Crystal  Space group  Functional  Volume [Å³ per atom]
monoclinic PdIrSe4  P2/m  r2SCAN+rVV10  19.9
rhombohedral gadolinium diiodide  R3m  r2SCAN+rVV10  36.5
rhombohedral Cs3Ce3MnS8  R-3m  r2SCAN+rVV10  30.7
monoclinic Sn3(P2O7)2  P21/c  r²SCAN  14.5